First-principles data

[PBEsol ΔSCF on r2SCAN+rVV10 geometries] aminated monoclinic HfO2(001), with 3.8 bridging NH2 and 3.8 bridging OH per nm², surface Hf atom (bonded to 5 O and N, and to N of the adsorbate; 1.2 Å below the adsorbate-free surface's top heavy atom) beside reacted Sn(NMe2)4 (turned into C8H25N4Sn (with H from the slab, on Hf and N)), coverage 0.95 per nm² (remark: its lab check passed, but had no case like this; the surface is metastable, as it has a lower form; its calibration, in a metal, may not carry over; other products may be lower; less sure for a transition metal in a compound): core-level Hf 4f7/2 binding energy (from the vacuum level of the adsorbate-free surface, calibrated to one measured line) = 20.33 eV